{"formula": "In3Ga3Se4Te2", "sg": "Cm, monoclinic", "xc": "r2SCAN+D3(BJ)", "volume [Å^3/atom]": 29}
{"formula": "CoNiCu2", "sg": "P-6m2, hexagonal", "xc": "r2SCAN+rVV10", "remark": "doubtful: it includes the strain energy of another functional's geometry", "formation energy per atom [eV per atom]": 0.1}
{"formula": "Al10Ge2O19", "sg": "Cmc21, orthorhombic", "xc": "HSE06 hybrid DFT", "computed largest gap near E_F [eV]": 4.195, "computed occupied-unoccupied gap [eV]": 4.195}
{"formula": "Ti2Hf2MoC5", "sg": "R-3m", "case": "neutral C vacancy (next to 3 Hf and 3 Mo), 40-atom cell, from the pure elements", "xc": "DFT (PBEsol)", "formation energy [eV]": 0.1}
{"formula": "Ag2CdGeS4", "sg": "I-42m, tetragonal", "case": "(1 0 0) face, film 13.9 angstroms in thickness", "xc": "HSE12", "VBM depth below vacuum [eV]": 7.0}
{"formula": "Sr2Pd2Ga", "sg": "Immm, orthorhombic", "xc": "r2SCAN meta-GGA", "formation energy per atom [eV per atom]": -0.7}
{"formula": "BaSr3PBr5", "sg": "Imm2, orthorhombic", "xc": "optB88-vdW", "remark": "doubtful: it includes the strain energy of another functional's geometry", "mixing energy relative to Sr4PBr5 and Ba4PBr5 in the C2/m structure [meV per atom]": -16.38}
{"formula": "SrPtZn", "sg": "P-62m, hexagonal", "case": "(10-10) face, film 6.3 angstroms in thickness", "xc": "r2SCAN meta-GGA", "work function Φ [eV]": 2.5}
{"formula": "VRu2Ga", "sg": "Fm-3m, cubic", "case": "neutral vanadium on the Ga site, 32-atom cell, μ_i = μ_i(pure element)", "xc": "SOGGA", "remark": "doubtful: it includes the strain energy of another functional's geometry", "formation energy [eV]": 0.6}
{"formula": "CaLa2Cu2O6", "sg": "I4/mmm, tetragonal", "xc": "r2SCAN+D3(BJ)", "volume [Å^3/atom]": 13}
{"formula": "ordered Ba0.5Sr0.5SnSe2", "sg": "P2/m, monoclinic", "case": "Ag substituting for Sn (site 1 of 2), on 1 of 8 sublattice sites", "xc": "HSE06 hybrid DFT", "remark": "doubtful", "net spin magnetisation per cell [μ_B]": 0.000, "largest local spin magnetic moment μ_spin [μ_B]": 0.000}
{"formula": "Ag2SiTe3", "sg": "Cm", "case": "Au substituting for Ag, 1 in 12", "xc": "r2SCAN meta-GGA", "unit-cell edge length a [Å]": 7.673, "unit cell dimension b [Å]": 13.18, "unit cell dimension c [Å]": 7.218, "average distance from the dopant site to its 4 nearest neighbors [Å]": 2.750, "per-atom volume change ΔV/V_0 [%]": -0.325}